DFT results

crystal	symmetry	system	method	remark	result
MnP-type RhGe	-	(001) surface plane, film thickness 16.1 Å	PBEsol	-	workfunction 4.63 eV
Ge₂Sb₂Te₅	Cm	(010) surface plane, film thickness 6.1 Å	HSE06	-	electron affinity (EA) 3.84 eV
In2Si2O7	C2/m	neutral Si vacancy, 33-atom cell, from the pure elements	PBE	-	formation energy E_f 14.93 eV
IrPtSi₂	Pmc2₁	-	PET-OMat-S (machine-learned potential)	-	isotropic shear modulus μ (Hill approximation) 84.31 GPa; isotropic Young's modulus in the Voigt–Reuss–Hill (VRH) scheme 221.2 GPa
MgZnSe₂	P3m1	-	PET-MAD-S 1.6 (machine-learned potential)	-	formation energy per atom -1.15 eV/atom
NbO₂	-	2D sheet, in-plane strain εxx = εyy = +1%	PBE	-	workfunction 7.01 eV
Cr2CoAl	F-43m	-	PBE	doubtful	V/N 11.7 Å³/atom
Zr₄N₄Cl₃Br	-	neutral antisite Br on the Cl sublattice (Br_Cl) (site 2 of 2) in a sheet, 36-atom supercell	r²SCAN+D3(BJ)	doubtful	electron affinity (EA) 4.56 eV
Pt₂Si	I4/mmm	neutral H interstitial defect (Hᵢ), 24-atom supercell	PBE	-	electronic DOS in a window of about ±0.4 eV centered on the Fermi energy 0.292 states/eV per atom
M'-YTaO4	P2/c	(010) surface, 16.3 Å film	PBE	-	VBM depth below vacuum 7.40 eV
SnSi₃	Fmm2	(100) surface plane, 8.1 Å slab, dangling bonds saturated with H	HSE06@PBE	-	calculated lowest direct bandgap 1.812 eV
GaAl4As5	I-4	-	PBE	doubtful: it includes the strain energy of another functional's geometry	formation energy per atom -0.45 eV/atom